## Cu3Ga7S12 [P-4]
HSE06+D3 results
E_f: -0.7 eV per atom

## ordered Ba0.5Sr0.5Hg2 [Immm]
DFT-r2SCAN results
E_f: -0.6 eV per atom

## Ac3CuCl3 [Pm-3m]
r2SCAN+rVV10 results
E_f: -1.6 eV per atom

## Tl4BaS3 [R-3m]
r2SCAN+rVV10 results
E_f: -0.9 eV per atom

## RbH [Cmcm]
r2SCAN+rVV10 results
E_f: -0.2 eV per atom
expt.: RbH (Fm-3m): formation enthalpy = -52.3 kJ/mol, or -0.271 eV/atom (single crystal, 298 K)

## BaU4O12 [Im-3m]
DFT-r2SCAN results
E_f: -3.4 eV per atom

## LiPt2 [Fd-3m]
DFT-PBE results
E_f: -0.4 eV per atom

## Na2Sr2O3 [R-3m]
r2SCAN+rVV10 results
E_f: -2.3 eV per atom